amorphous In-Ga-Zn oxide (In:Ga:Zn = 2:3:1), Zn atom (bonded to 4 O; 2.87 Å from the defect) at an O vacancy (charge 0; the missing O was bonded to 2 In and 1 Ga; nearest metals Ga at 1.5 Å, In at 2.4 Å, In at 2.5 Å, Zn at 2.9 Å and Ga at 2.9 Å); r²SCAN (remark: not checked against measurements; a learned potential made the glass; with the core hole its sign may differ); initial-state zinc 1s core-electron binding energy minus its mean value in the film without defects -0.44 eV; initial-state ΔBE(Zn 1s) vs. the same atom without the defect -0.01 eV
amorphous In-Zn mixed oxide with a molar In-to-Zn ratio of 1:1, Zn atom (bonded to 4 O; 2.53 Å from the defect) at an O vacancy holding two H (charge 0; as two H on metals; the missing O was bonded to 3 In; nearest metals In at 1.9 Å, In at 2.3 Å, In at 2.4 Å, Zn at 3.2 Å and Zn at 3.3 Å); r²SCAN (remark: not checked against measurements; a learned potential made the glass; includes a lasting rearrangement of the glass; with the core hole its sign may differ); initial-state zinc 1s core-electron binding energy minus its mean value in the film without defects 0.12 eV; initial-state ΔBE(Zn 1s) vs. the same atom without the defect -0.13 eV
a-In–Ga–Zn–O with cation ratio In:Ga:Zn = 1:3:6, Zn atom (bonded to 5 O; 3.84 Å from the defect) at interstitial H (charge -1; as H on metal; nearest metals In at 1.8 Å, Zn at 1.9 Å, Zn at 2.5 Å, Zn at 3.0 Å and Zn at 3.0 Å); r²SCAN (remark: not checked against measurements; a learned potential made the glass; usually not the lowest form at this charge; without the cell's charged background, about 0.2 eV higher per unit of positive charge; with the core hole its sign may differ); initial-state zinc 1s core-electron binding energy minus its mean value in the film without defects -0.14 eV; initial-state ΔBE(Zn 1s) vs. the same atom without the defect -0.02 eV
a-In–Ga–Zn–O with cation ratio In:Ga:Zn = 3:1:1, Zn atom (bonded to 4 O; 3.27 Å from the defect) at interstitial H (charge -1; as a hydroxyl; nearest metals Ga at 2.4 Å, Ga at 2.4 Å, In at 3.0 Å, In at 3.0 Å and Zn at 3.3 Å); r²SCAN (remark: not checked against measurements; a learned potential made the glass; metals trap two of the electrons, and in HSE06 such forms are almost never as stable as charge +1; includes a lasting rearrangement of the glass; without the cell's charged background, about 0.2 eV higher per unit of positive charge; with the core hole its sign may differ); initial-state zinc 1s core-electron binding energy minus its mean value in the film without defects -0.13 eV; initial-state ΔBE(Zn 1s) vs. the same atom without the defect -0.06 eV
amorphous In-Ga-Zn oxide (In:Ga:Zn = 5:1:6), Zn atom (bonded to 4 O; 3.15 Å from the defect) at an O vacancy holding one H (charge -1; as H on metal; the missing O was bonded to 3 In and 1 Zn; nearest metals Zn at 1.7 Å, In at 1.9 Å, In at 2.7 Å, Zn at 3.1 Å and In at 3.2 Å); r²SCAN (remark: not checked against measurements; a learned potential made the glass; metals trap two of the electrons, and in HSE06 such forms are almost never as stable as charge +1; without the cell's charged background, about 0.2 eV higher per unit of positive charge; with the core hole its sign may differ); initial-state zinc 1s core-electron binding energy minus its mean value in the film without defects 0.04 eV; initial-state ΔBE(Zn 1s) vs. the same atom without the defect -0.03 eV
amorphous In-Zn mixed oxide with a molar In-to-Zn ratio of 1:2, Zn atom (neighbours O at 1.99, 2.08, 2.11 and 2.20 Å; H at 1.62 Å; nearest metal Zn at 3.05 Å; 1.62 Å from the defect) at an O vacancy holding two H (charge 0; as two H on metals; the missing O was bonded to 1 In and 3 Zn; nearest metals Zn at 1.8 Å, In at 1.8 Å, Zn at 2.2 Å, Zn at 2.7 Å and In at 3.2 Å); r²SCAN (remark: not checked against measurements; a learned potential made the glass; with the core hole its sign may differ); initial-state zinc 1s core-electron binding energy minus its mean value in the film without defects 0.26 eV; initial-state ΔBE(Zn 1s) vs. the same atom without the defect 0.10 eV
a-In–Ga–Zn–O with cation ratio In:Ga:Zn = 2:1:1, Zn atom (bonded to 4 O; 3.10 Å from the defect) at interstitial H (charge +1; as a hydroxyl; nearest metals Ga at 2.4 Å, Ga at 2.6 Å, Ga at 2.8 Å, In at 3.1 Å and Zn at 3.1 Å); r²SCAN (remark: not checked against measurements; a learned potential made the glass; without the cell's charged background, about 0.2 eV higher per unit of positive charge; with the core hole its sign may differ); initial-state zinc 1s core-electron binding energy minus its mean value in the film without defects 0.06 eV; initial-state ΔBE(Zn 1s) vs. the same atom without the defect -0.02 eV
a-In–Ga–Zn–O with cation ratio In:Ga:Zn = 1:4:1, Zn atom (neighbours O at 1.91, 1.97, 2.02 and 2.13 Å; nearest metal In at 3.09 Å; 1.99 Å from the defect) at an O vacancy (charge +2; the missing O was bonded to 2 Ga and 1 Zn; nearest metals Zn at 2.0 Å, Ga at 2.4 Å, Ga at 3.0 Å, Zn at 3.5 Å and In at 3.6 Å); r²SCAN (remark: not checked against measurements; a learned potential made the glass; without the cell's charged background, about 0.2 eV higher per unit of positive charge; with the core hole its sign may differ); initial-state zinc 1s core-electron binding energy minus its mean value in the film without defects 0.50 eV; initial-state ΔBE(Zn 1s) vs. the same atom without the defect 1.04 eV
amorphous Ga-Zn mixed oxide with a molar Ga-to-Zn ratio of 1:5, Zn atom (bonded to 4 O; 3.39 Å from the defect) at interstitial H (charge -1; as a hydroxyl; nearest metals Zn at 2.4 Å, Zn at 2.5 Å, Zn at 2.5 Å, Zn at 2.8 Å and Zn at 3.1 Å); r²SCAN (remark: not checked against measurements; a learned potential made the glass; it may ionize in a larger cell; metals trap two of the electrons, and in HSE06 such forms are almost never as stable as charge +1; without the cell's charged background, about 0.2 eV higher per unit of positive charge; with the core hole its sign may differ); initial-state zinc 1s core-electron binding energy minus its mean value in the film without defects 0.06 eV; initial-state ΔBE(Zn 1s) vs. the same atom without the defect -0.03 eV
amorphous Ga-Zn mixed oxide with a molar Ga-to-Zn ratio of 1:1, Zn atom (bonded to 4 O; 2.43 Å from the defect) at an O vacancy holding one H (charge +1; as H on metal; the missing O was bonded to 1 Ga and 3 Zn; nearest metals Zn at 1.9 Å, Zn at 1.9 Å, Ga at 2.0 Å, Zn at 2.4 Å and Zn at 3.7 Å); r²SCAN (remark: not checked against measurements; a learned potential made the glass; without the cell's charged background, about 0.2 eV higher per unit of positive charge; with the core hole its sign may differ); initial-state zinc 1s core-electron binding energy minus its mean value in the film without defects 0.93 eV; initial-state ΔBE(Zn 1s) vs. the same atom without the defect 0.80 eV
amorphous Ga-Zn mixed oxide with a molar Ga-to-Zn ratio of 1:2, Zn atom (bonded to 4 O; 3.21 Å from the defect) at an O vacancy (charge +2; the missing O was bonded to 4 Zn; nearest metals Zn at 2.4 Å, Zn at 2.5 Å, Zn at 2.7 Å, Zn at 2.8 Å and Zn at 3.2 Å); r²SCAN (remark: not checked against measurements; a learned potential made the glass; without the cell's charged background, about 0.2 eV higher per unit of positive charge; with the core hole its sign may differ); initial-state zinc 1s core-electron binding energy minus its mean value in the film without defects -0.01 eV; initial-state ΔBE(Zn 1s) vs. the same atom without the defect 0.15 eV
a-In–Ga–Zn–O with cation ratio In:Ga:Zn = 2:1:3, Zn atom (bonded to 4 O; 2.58 Å from the defect) at interstitial H (charge -1; as a hydroxyl; nearest metals Zn at 2.5 Å, Zn at 2.6 Å, Zn at 2.6 Å, Ga at 2.7 Å and In at 2.7 Å); r²SCAN (remark: not checked against measurements; a learned potential made the glass; it may ionize in a larger cell; metals trap two of the electrons, and in HSE06 such forms are almost never as stable as charge +1; without the cell's charged background, about 0.2 eV higher per unit of positive charge; with the core hole its sign may differ); initial-state zinc 1s core-electron binding energy minus its mean value in the film without defects 0.16 eV; initial-state ΔBE(Zn 1s) vs. the same atom without the defect 0.07 eV
a-In–Ga–Zn–O with cation ratio In:Ga:Zn = 2:1:2, Zn atom (bonded to 4 O; 2.62 Å from the defect) at an O vacancy with one H 2.3 Å away (charge -1; as H on metal; the missing O was bonded to 2 In and 1 Zn; the metals nearest to the vacant site are In at 1.6 Å, In at 1.8 Å, Zn at 2.3 Å, Zn at 2.8 Å and Zn at 3.3 Å); r²SCAN (remark: not checked against measurements; a learned potential made the glass; metals trap two of the electrons, and in HSE06 such forms are almost never as stable as charge +1; without the cell's charged background, about 0.2 eV higher per unit of positive charge; with the core hole its sign may differ); initial-state zinc 1s core-electron binding energy minus its mean value in the film without defects 0.23 eV; initial-state ΔBE(Zn 1s) vs. the same atom without the defect -0.03 eV
amorphous In-Zn mixed oxide with a molar In-to-Zn ratio of 1:3, Zn atom (bonded to 3 O and 1 H; to 4 O without the defect; 2.14 Å from the defect) at an O vacancy holding one H (charge +1; as H on metal; the missing O was bonded to 4 Zn; nearest metals Zn at 1.9 Å, Zn at 2.0 Å, Zn at 2.1 Å, Zn at 2.7 Å and Zn at 3.4 Å); r²SCAN (remark: not checked against measurements; a learned potential made the glass; without the cell's charged background, about 0.2 eV higher per unit of positive charge; with the core hole its sign may differ); initial-state zinc 1s core-electron binding energy minus its mean value in the film without defects 0.97 eV; initial-state ΔBE(Zn 1s) vs. the same atom without the defect 0.87 eV
amorphous In-Zn oxide (In:Zn = 1:5), Zn atom (bonded to 4 O; 3.29 Å from the defect) at an O vacancy holding two H (charge +2; as one H on metal and a hydroxyl; the missing O was bonded to 2 In and 2 Zn; nearest metals Zn at 1.8 Å, In at 2.4 Å, In at 2.4 Å, Zn at 2.8 Å and Zn at 3.6 Å); r²SCAN (remark: not checked against measurements; a learned potential made the glass; without the cell's charged background, about 0.2 eV higher per unit of positive charge; with the core hole its sign may differ); initial-state zinc 1s core-electron binding energy minus its mean value in the film without defects 0.28 eV; initial-state ΔBE(Zn 1s) vs. the same atom without the defect 0.06 eV
amorphous Ga-Zn mixed oxide with a molar Ga-to-Zn ratio of 5:1, Zn atom (bonded to 4 O; 2.75 Å from the defect) at interstitial H (charge -1; as a hydroxyl; nearest metals Ga at 2.4 Å, Ga at 2.5 Å, Zn at 2.8 Å, Ga at 2.9 Å and Ga at 3.0 Å); r²SCAN (remark: not checked against measurements; a learned potential made the glass; metals trap two of the electrons; includes a lasting rearrangement of the glass; without the cell's charged background, about 0.2 eV higher per unit of positive charge; with the core hole its sign may differ); initial-state zinc 1s core-electron binding energy minus its mean value in the film without defects 0.07 eV; initial-state ΔBE(Zn 1s) vs. the same atom without the defect 0.17 eV
amorphous Ga-Zn mixed oxide with a molar Ga-to-Zn ratio of 2:1, Zn atom (bonded to 4 O; 3.46 Å from the defect) at interstitial H (charge -1; as H on metal; nearest metals Ga at 1.6 Å, Zn at 2.1 Å, Zn at 2.8 Å, Ga at 2.9 Å and Zn at 3.5 Å); r²SCAN (remark: not checked against measurements; a learned potential made the glass; usually not the lowest form at this charge; includes a lasting rearrangement of the glass; without the cell's charged background, about 0.2 eV higher per unit of positive charge; with the core hole its sign may differ); initial-state zinc 1s core-electron binding energy minus its mean value in the film without defects 0.18 eV; initial-state ΔBE(Zn 1s) vs. the same atom without the defect -0.28 eV
low-density a-InGaZnO4 (ρ = 5.24 g/cm³), Zn atom (bonded to 5 O; 3.76 Å from the defect) at an O vacancy with one H 3.1 Å away (charge -1; as H on metal; the missing O was bonded to 1 In, 2 Ga and 1 Zn; the metals nearest to the vacant site are Zn at 1.6 Å, In at 2.0 Å, Ga at 2.3 Å, In at 3.2 Å and Ga at 3.4 Å); r²SCAN (remark: not checked against measurements; a learned potential made the glass; it may ionize in a larger cell; metals trap two of the electrons, and in HSE06 such forms are almost never as stable as charge +1; without the cell's charged background, about 0.2 eV higher per unit of positive charge; with the core hole its sign may differ); initial-state zinc 1s core-electron binding energy minus its mean value in the film without defects -0.56 eV; initial-state ΔBE(Zn 1s) vs. the same atom without the defect -0.11 eV
amorphous In-Ga-Zn oxide (In:Ga:Zn = 1:1:4), Zn atom (bonded to 4 O; 3.74 Å from the defect) at an O vacancy with one H 3.4 Å away (charge -1; as H on metal; the missing O was bonded to 1 Ga and 2 Zn; the metals nearest to the vacant site are Zn at 1.6 Å, Zn at 1.7 Å, Zn at 2.1 Å, Zn at 2.2 Å and Zn at 3.3 Å); r²SCAN (remark: not checked against measurements; a learned potential made the glass; it may ionize in a larger cell; metals trap two of the electrons, and in HSE06 such forms are almost never as stable as charge +1; includes a lasting rearrangement of the glass; without the cell's charged background, about 0.2 eV higher per unit of positive charge; with the core hole its sign may differ); initial-state zinc 1s core-electron binding energy minus its mean value in the film without defects -0.07 eV; initial-state ΔBE(Zn 1s) vs. the same atom without the defect 0.00 eV
a-In–Ga–Zn–O with cation ratio In:Ga:Zn = 1:2:1, Zn atom (bonded to 4 O; 3.16 Å from the defect) at an O vacancy holding two H (charge +2; as one H on metal and a hydroxyl; the missing O was bonded to 2 Ga and 1 Zn; nearest metals Ga at 1.7 Å, Zn at 2.1 Å, Ga at 2.9 Å, Ga at 3.1 Å and Zn at 3.3 Å); r²SCAN (remark: not checked against measurements; a learned potential made the glass; includes a lasting rearrangement of the glass; without the cell's charged background, about 0.2 eV higher per unit of positive charge; with the core hole its sign may differ); initial-state zinc 1s core-electron binding energy minus its mean value in the film without defects 0.00 eV; initial-state ΔBE(Zn 1s) vs. the same atom without the defect 0.34 eV
amorphous In-Zn mixed oxide with a molar In-to-Zn ratio of 2:1, Zn atom (bonded to 4 O; 3.66 Å from the defect) at an O vacancy holding two H (charge 0; as two H on metals; the missing O was bonded to 4 In; nearest metals In at 1.7 Å, In at 2.4 Å, In at 2.4 Å, In at 2.8 Å and Zn at 3.7 Å); r²SCAN (remark: not checked against measurements; a learned potential made the glass; includes a lasting rearrangement of the glass; with the core hole its sign may differ); initial-state zinc 1s core-electron binding energy minus its mean value in the film without defects 0.21 eV; initial-state ΔBE(Zn 1s) vs. the same atom without the defect 0.31 eV
a-In–Ga–Zn–O with cation ratio In:Ga:Zn = 3:2:1, Zn atom (neighbours O at 1.97, 2.02, 2.05, 2.14 and 2.16 Å; nearest metal In at 2.84 Å), defect-free, melt-quenched sample 4; r²SCAN (remark: not checked against measurements; a learned potential made the glass); initial-state zinc 1s core-electron binding energy minus its mean value in the film without defects -0.04 eV
a-In–Ga–Zn–O with cation ratio In:Ga:Zn = 1:3:2, Zn atom (bonded to 5 O; 3.56 Å from the defect) at interstitial H (charge -1; as H on metal; nearest metals Zn at 1.7 Å, Zn at 1.7 Å, Ga at 2.6 Å, Ga at 3.0 Å and Zn at 3.6 Å); r²SCAN (remark: not checked against measurements; a learned potential made the glass; usually not the lowest form at this charge; without the cell's charged background, about 0.2 eV higher per unit of positive charge; with the core hole its sign may differ); initial-state zinc 1s core-electron binding energy minus its mean value in the film without defects -0.31 eV; initial-state ΔBE(Zn 1s) vs. the same atom without the defect 0.01 eV
a-In–Ga–Zn–O with cation ratio In:Ga:Zn = 4:2:3, Zn atom (bonded to 4 O; 2.92 Å from the defect) at an O vacancy with one H 3.5 Å away (charge -1; as H on metal; the missing O was bonded to 3 In and 1 Zn; the metals nearest to the vacant site are In at 1.9 Å, In at 2.2 Å, In at 2.2 Å, In at 2.4 Å and Zn at 2.9 Å); r²SCAN (remark: not checked against measurements; a learned potential made the glass; it may ionize in a larger cell; metals trap two of the electrons, and in HSE06 such forms are almost never as stable as charge +1; without the cell's charged background, about 0.2 eV higher per unit of positive charge; with the core hole its sign may differ); initial-state zinc 1s core-electron binding energy minus its mean value in the film without defects -0.35 eV; initial-state ΔBE(Zn 1s) vs. the same atom without the defect 0.27 eV